Simulation summary

Q: What does r2SCAN+D3(BJ)-ATM give for a (10-11) slab of Ba₃Sr₂In₄ [P-3m1] (t_film = 18.4 Å)?
A: The electronic density of states near the Fermi level (within about 0.2 eV) is 0.670 states/eV per atom.

Q: What does r2SCAN+rVV10 give for the (001) surface of Hf2Ni3Cu4 [C2/m] (12.0 Å film)?
A: The electronic density of states near the Fermi level (within about 0.2 eV) is 0.491 states/eV per atom.

Task: estimate the MS-B86bl result for Ca₄Pt₃ [R-3m].
Answer: electronic density of states near the Fermi level (within about 0.2 eV) 0.360 states/eV per atom

Q: What does HSE06 give for a (100) slab of CrRu₂ [C2/m] (t_film = 9.3 Å)?
A: The electronic density of states near the Fermi level (within about 0.2 eV) is 0.756 states/eV per atom.

Task: estimate the HSE06 result for CoNi₂Al₄ [R-3m].
Answer: electronic density of states near the Fermi level (within about 0.2 eV) 0.139 states/eV per atom

Q: What does HSE06 give for the (110) surface of Hf2TaAu [P4/mmm] (4.7 Å film)?
A: The electronic density of states near the Fermi level (within about 0.2 eV) is 0.945 states/eV per atom.

Task: estimate the optPBE-vdW result for a (100) slab of Rh₃Ni [I4/mmm] (t_film = 7.4 Å).
Answer: electronic density of states near the Fermi level (within about 0.2 eV) 2.011 states/eV per atom and largest local spin magnetic moment μ_spin 0.000 μB

Task: estimate the r²SCAN result for the (110) surface of Nb2W2Mo [Fmm2] (7.8 Å film).
Answer: electronic density of states near the Fermi level (within about 0.2 eV) 0.875 states/eV per atom

Task: estimate the PBEsol result for a (001) slab of TiAl₂ [I4₁/amd] (t_film = 12.1 Å).
Answer: electronic density of states near the Fermi level (within about 0.2 eV) 0.488 states/eV per atom

Q: What does SG4 give for the (110) surface of InGaAs2 [Amm2] (8.7 Å film)?
A: The electronic density of states near the Fermi level (within about 0.2 eV) is 0.294 states/eV per atom.

Q: What does PBEsol give for a (11-20) slab of Sc₂InS [R3m] (t_film = 3.5 Å)?
A: The electronic density of states near the Fermi level (within about 0.2 eV) is 1.081 states/eV per atom.

Task: estimate the optB88-vdW result for a (100) slab of PtNi₃ [I4/mmm] (t_film = 7.2 Å).
Answer: electronic density of states near the Fermi level (within about 0.2 eV) 1.730 states/eV per atom, spin polarisation in the vicinity of the Fermi level -70.16 % and largest local spin magnetic moment μ_spin 0.723 μB

Q: What does HSE12 give for the (010) surface of Sn5BiSe6 [C2/m] (18.6 Å film)?
A: The electronic density of states near the Fermi level (within about 0.2 eV) is 0.235 states/eV per atom.

Task: estimate the PBEsol result for the (101) surface of Nb3IrPt2 [P4/mmm] (8.2 Å film).
Answer: electronic density of states near the Fermi level (within about 0.2 eV) 0.915 states/eV per atom

Q: What does HSE06 give for the (110) surface of Ta5WRu4 [P4/mmm] (4.5 Å film)?
A: The electronic density of states near the Fermi level (within about 0.2 eV) is 0.731 states/eV per atom.

Task: estimate the optB88-vdW result for a (001) slab of La₂Rh₂Zn (ca. 12 Å thick, in the ordered crystal's own setting, outermost Rh sites occupied by Pt).
Answer: electronic density of states near the Fermi level (within about 0.2 eV) 0.756 states/eV per atom

Q: What does HSE06 give for the (110) surface of BaSrMgIn [F-43m] (8.8 Å film) (remark: doubtful)?
A: The electronic density of states near the Fermi level (within about 0.2 eV) is 0.776 states/eV per atom.

Q: What does PBEsol give for Ti₅RuFe₄ [P4/mmm]?
A: The electronic density of states near the Fermi level (within about 0.2 eV) is 0.324 states/eV per atom, the modulus of rigidity (Hill average) is 103.2 GPa, the modulus of elasticity (Hill average) is 266.9 GPa, the elastic tensor component C11 is 418.9 GPa, the elastic tensor component C12 is 113.0 GPa and the elastic tensor component C13 is 113.2 GPa.

Task: estimate the PBEsol result for the (10-10) surface of SrCa2MgAu4 [R-3m] (4.3 Å film).
Answer: electronic density of states near the Fermi level (within about 0.2 eV) 0.518 states/eV per atom

Task: estimate the HISS+SOC result for a (110) slab of MgHfZrZn [P4mm] (t_film = 4.4 Å).
Answer: electronic density of states near the Fermi level (within about 0.2 eV) 1.004 states/eV per atom

Task: estimate the r2SCAN+SOC result for the (100) surface of Rh2Pd [I4/mmm] (5.4 Å film).
Answer: electronic density of states near the Fermi level (within about 0.2 eV) 1.954 states/eV per atom

Q: What does HSE06 give for the (001) surface of PtCu4 [I4/m] (7.4 Å film)?
A: The electronic density of states near the Fermi level (within about 0.2 eV) is 0.222 states/eV per atom.

Task: estimate the r2SCAN+SOC result for a (010) slab of SrAu₂Sn₂ [P2₁/m] (t_film = 6.9 Å).
Answer: electronic density of states near the Fermi level (within about 0.2 eV) 0.507 states/eV per atom

Task: estimate the HSE12 result for a (110) slab of V₃Mo₂Rh [P4/mmm] (t_film = 8.6 Å).
Answer: electronic density of states near the Fermi level (within about 0.2 eV) 0.650 states/eV per atom